Computed values

## MnCr₂VTe₆ in R3, rhombohedral
r2SCAN+rVV10 results
Vzz at the Mn nucleus: 0.34 ×10²¹ V/m²
EFG asymmetry parameter η at the Mn site: 0.00
magnitude of the Mn quadrupole coupling constant: 2.67 MHz
highest nuclear quadrupole resonance frequency of manganese: 0.802 MHz
Vzz at the V nucleus: 0.88 ×10²¹ V/m²
EFG asymmetry parameter η at the V site: 0.00

## Ti₂CoRh in P4/mmm, tetragonal
DFT (r2SCAN) results
Vzz at the Ti nucleus: 0.23 ×10²¹ V/m²
EFG asymmetry parameter η at the Ti site: 0.93
magnitude of the Ti quadrupole coupling constant: 1.39 MHz
highest nuclear quadrupole resonance frequency of titanium: 0.270 MHz
Vzz at the Co nucleus: -2.07 ×10²¹ V/m²
EFG asymmetry parameter η at the Co site: 0.00

## La₂NiGa in P2₁/m, monoclinic
DFT (r2SCAN) results
Vzz at the Ni nucleus: 8.26 ×10²¹ V/m²
EFG asymmetry parameter η at the Ni site: 0.83
magnitude of the Ni quadrupole coupling constant: 32.4 MHz
highest nuclear quadrupole resonance frequency of nickel: 18.0 MHz
Vzz at the Ga nucleus: -5.43 ×10²¹ V/m²
EFG asymmetry parameter η at the Ga site: 0.32

## Tl₂ScNpS₄ in P2/m, monoclinic
r2SCAN+rVV10 results
Vzz at the Sc nucleus: 0.91 ×10²¹ V/m²
EFG asymmetry parameter η at the Sc site: 0.41
magnitude of the Sc quadrupole coupling constant: 4.84 MHz
highest nuclear quadrupole resonance frequency of scandium: 1.02 MHz

## AgAuZn in Imm2, orthorhombic
DFT (r2SCAN) results
Vzz at the Ag nucleus: -2.05 ×10²¹ V/m²
EFG asymmetry parameter η at the Ag site: 0.69
Vzz at the Zn nucleus: 1.20 ×10²¹ V/m²
EFG asymmetry parameter η at the Zn site: 0.22
magnitude of the Zn quadrupole coupling constant: 3.55 MHz
highest nuclear quadrupole resonance frequency of zinc: 1.05 MHz

## Lu₃BiO₃ in C2/m, monoclinic
DFT (r2SCAN) results
Vzz at the Bi nucleus: 9.04 ×10²¹ V/m²
EFG asymmetry parameter η at the Bi site: 0.41
magnitude of the Bi quadrupole coupling constant: 92.3 MHz
highest nuclear quadrupole resonance frequency of bismuth: 15.2 MHz

## hexagonal ZrRuAs
DFT (r2SCAN) results
Vzz at the Zr nucleus: -4.09 ×10²¹ V/m²
EFG asymmetry parameter η at the Zr site: 0.43
magnitude of the Zr quadrupole coupling constant: 17.4 MHz
highest nuclear quadrupole resonance frequency of zirconium: 5.05 MHz
Vzz at the Ru nucleus: -4.01 ×10²¹ V/m²
EFG asymmetry parameter η at the Ru site: 0.74

## Hf2Zn2Al in P4/mbm
DFT (r2SCAN) results
Vzz at the Hf nucleus: -21.0 ×10²¹ V/m²
EFG asymmetry parameter η at the Hf site: 0.47
magnitude of the Hf quadrupole coupling constant: 1709 MHz
highest nuclear quadrupole resonance frequency of hafnium: 358 MHz
Vzz at the Zn nucleus: -5.10 ×10²¹ V/m²
EFG asymmetry parameter η at the Zn site: 0.80

## CaLaCrMoO6 in Pc
r2SCAN+U results
Vzz at the Ca nucleus: -2.00 ×10²¹ V/m²
EFG asymmetry parameter η at the Ca site: 0.42
magnitude of the Ca quadrupole coupling constant: 1.97 MHz
highest nuclear quadrupole resonance frequency of calcium: 0.415 MHz
Vzz at the La nucleus: -10.0 ×10²¹ V/m²
EFG asymmetry parameter η at the La site: 0.74

## Ni6ZnAl5 in Cmmm
DFT (r2SCAN) results
Vzz at the Zn nucleus: 0.05 ×10²¹ V/m²
EFG asymmetry parameter η at the Zn site: 0.64
magnitude of the Zn quadrupole coupling constant: 0.150 MHz
highest nuclear quadrupole resonance frequency of zinc: 0.042 MHz

## CaLa₂TiO₆ in R3̄, rhombohedral
DFT (r2SCAN) results
Vzz at the O nucleus: 1.89 ×10²¹ V/m²
EFG asymmetry parameter η at the O site: 0.81
magnitude of the O quadrupole coupling constant: 1.17 MHz
highest nuclear quadrupole resonance frequency of oxygen: 0.319 MHz

## Ba2CuZn3Ge4 in P-4m2
DFT (r2SCAN) results
Vzz at the Ba nucleus: 2.60 ×10²¹ V/m²
EFG asymmetry parameter η at the Ba site: 0.96
magnitude of the Ba quadrupole coupling constant: 14.8 MHz
highest nuclear quadrupole resonance frequency of barium: 8.47 MHz
Vzz at the Cu nucleus: -0.43 ×10²¹ V/m²
EFG asymmetry parameter η at the Cu site: 0.00